Simulation summary

Q: What does r²SCAN+rVV10 give for Heusler-type trimanganese silicide (remark: doubtful: the cells may be in different spin or electronic states, so their differences needn't come from the stated change)?
A: The average DOS within approximately ±0.4 eV of the Fermi level is 0.591 states/eV per atom, the spin polarization around the Fermi energy is -43.21 % and the largest local magnetic moment (spin contribution) is 1.649 Bohr magnetons.
Measurements on it find an ordered moment of 1.72 μB (D0_3, for Mn, 4.2 K, C site).

Q: What does GGA-PBEsol give for Ca2Ag6Zn [P-3m1] (remark: doubtful)?
A: The average DOS within approximately ±0.2 eV of the Fermi level is 0.255 states/eV per atom.

Task: estimate the r²SCAN result for a neutral Te vacancy (next to 6 Sb) in AgSbTe2 [P-3m1] (36-atom cell) (remark: doubtful: the cells may differ in a second way, such as a distortion that only some of them made, so their differences needn't come from the stated change).
Answer: average DOS within approximately ±0.4 eV of the Fermi level 0.369 states/eV per atom

Q: What does r²SCAN give for a neutral missing indium atom (site 4 of 5) in monoclinic ordered In₀.₈₇₅Ga₀.₁₂₅As₀.₈₇₅Sb₀.₁₂₅ [#8] (cell size N_atoms = 32)?
A: The average outward movement of the atoms coordinating the defect site is -0.322 Å and the largest atomic shift in the host crystal is 0.466 Å.

Task: estimate the r²SCAN result for neutral antisite iron on the titanium sublattice in cubic TiNbFe₄ [#216] (cell size N_atoms = 24) (remark: doubtful).
Answer: average DOS within approximately ±0.4 eV of the Fermi level 0.871 states/eV per atom, spin polarization around the Fermi energy -5.43 %, M_tot per cell 33.56 Bohr magnetons and largest local magnetic moment (spin contribution) 3.155 Bohr magnetons

Task: estimate the optPBE-vdW result for tetragonal ordered W₀.₅Mo₀.₅Ge₀.₅Si₁.₅ [#123].
Answer: average DOS within approximately ±0.4 eV of the Fermi level 0.155 states/eV per atom

Q: What does BEEF-vdW give for the monoclinic Ni₆AuZn₅(0 0 1) surface [#10] (12.5-Å-thick slab) (remark: doubtful: the cells may differ in a second way, such as a distortion that only some of them made, so their differences needn't come from the stated change)?
A: The average DOS within approximately ±0.2 eV of the Fermi level is 0.447 states/eV per atom.

Task: estimate the HSEsol result for neutral antisite selenium on the tellurium sublattice in orthorhombic ordered CdS₀.₆₂₅Se₀.₁₂₅Te₀.₂₅ [#25] (cell size N_atoms = 32).
Answer: theoretical widest gap in the density of states around E_F 1.198 eV and theoretical energy separation between the highest filled and lowest empty states 1.198 eV

Q: What does HISS give for the (100) surface of Cs2NiBr5 [I4mm] (11.3 Å film)?
A: The theoretical energy gap is 1.09 eV.

Task: estimate the SG4 result for monoclinic ZrSeTe [#8].
Answer: theoretical energy gap 0.00 eV

Task: estimate the GGA-PBEsol result for a neutral Hf-on-V antisite in Hf2V3Rh [R-3m] (24-atom cell, from the pure elements).
Answer: formation energy E_f 0.72 eV

Q: What does HSE give for a neutral Ge vacancy (site 5 of 7) in Ge7Si3C4 [Cm] (42-atom cell, from the pure elements) (remark: doubtful: it includes the strain energy of another functional's geometry)?
A: The formation energy E_f is -0.83 eV.

Task: estimate the r²SCAN result for orthorhombic ordered In₁.₅Ga₁.₅S₄ [#44].
Answer: cell length a 7.357 Å, length of lattice vector b 7.736 Å and cell parameter along the c axis 10.56 Å

Q: What does GGA-PBEsol give for phosphorus replacing arsenic (next to 1 As and 3 Pd) in rhombohedral IrPd₃As₈ [#148] (1 out of 16)?
A: The average DOS within approximately ±0.4 eV of the Fermi level is 0.314 states/eV per atom.

Task: estimate the HSE06+D3(BJ) result for rhombohedral HfSeHBr [#160].
Answer: theoretical smallest direct gap 3.033 eV and harmonic average of the effective mass of holes over crystal directions 0.659 m_0

Q: What does GGA-PBEsol give for Sn substituting for Ge (site 2 of 3) in BaSrGe3 [C2/c] (1 in 18)?
A: The energy of substitution is 0.06 eV.

Q: What does vdW-DF3-opt2 give for a neutral missing mercury atom (site 1 of 2) in trigonal Cd₂HgTe₃ [#156] (36-atom supercell, referenced to the pure elements) (remark: doubtful: it includes the strain energy of another functional's geometry)?
A: The formation energy E_f is 1.40 eV.

Q: What does HSE give for the monoclinic Bi₅Sb₇(0 1 0) surface [#8] (19.9-Å-thick slab)?
A: The theoretical smallest direct gap is 0.551 eV.

Task: estimate the r²SCAN result for tetragonal Ba₂Pt₄Ga₃Sn [#115].
Answer: cell length a 4.582 Å and cell parameter along the c axis 10.38 Å

Q: What does GAM give for a neutral Sn-on-Se antisite (next to 2 Ge and 1 Sn) in a sheet of Ge6SnSe8 (30-atom cell, from the pure elements) (remark: doubtful: it includes the strain energy of another functional's geometry)?
A: The formation energy E_f is 0.79 eV.

Task: estimate the HSE result for the (11-20) surface of InBi [P63mc] (4.7 Å film).
Answer: theoretical energy gap 1.66 eV

Task: estimate the HSE12 result for orthorhombic ordered V₂Mo₀.₅W₀.₅Ni [#65].
Answer: theoretical energy gap 0.00 eV

Q: What does PET-OMAD-S (machine-learned potential) give for monoclinic HgCu₄P₂ [#12]?
A: The V/N is 16.9 Å3/atom.

Task: estimate the r²SCAN result for the (0001) surface of Fe2Ni7 [P-31m] (18.1 Å film).
Answer: mean nearest-neighbour (NN) spacing 2.454 Å, extent of the slab's atomic coordinates along the surface normal 16.06 Å and separation of the closest pair of atoms 2.436 Å

Q: What does SevenNet-l3i5 (machine-learned potential) give for rhombohedral Ta₂CrMn₃ [#166]?
A: The c44 is 52.25 GPa and the Poisson's ratio (Voigt–Reuss–Hill average) is 0.376.

Task: estimate the HLE16 result for K3Cl2I [P-3m1].
Answer: harmonic average of the effective mass of holes over crystal directions 2.248 m_0

Task: estimate the r²SCAN+rVV10 result for the trigonal Sr₂CdO₃(101̄0) surface [#164] (6.1-Å-thick slab) (remark: doubtful: the cells may differ in a second way, such as a distortion that only some of them made, so their differences needn't come from the stated change).
Answer: electron affinity (EA) 2.56 eV

Task: estimate the GGA-PBEsol result for the (100) surface of Ga3Al2P4Sb [Imm2] (7.9 Å film).
Answer: surface energy per unit area 0.78 J/m²

Q: What does PET-MAD-S 1.6 (machine-learned potential) give for monoclinic Sc₄SbTeS₂ [#10]?
A: The θ_D from elastic constants is 374.1 K.

Task: estimate the r²SCAN result for triclinic ordered Ga₂AlP₀.₅Sb₁.₅Bi [#1].
Answer: average distance d_avg from Bi to the 4 nearest atoms 2.728 Å

Task: estimate the HSE06+D3 result for trigonal Bi₂SSeCl₂ [#156].
Answer: theoretical widest gap in the density of states around E_F 2.093 eV and theoretical energy separation between the highest filled and lowest empty states 2.093 eV

Task: estimate the GGA-PBEsol result for zinc replacing gallium in tetragonal LaRhGa [#129] (1 out of 8).
Answer: energy of substitution 0.84 eV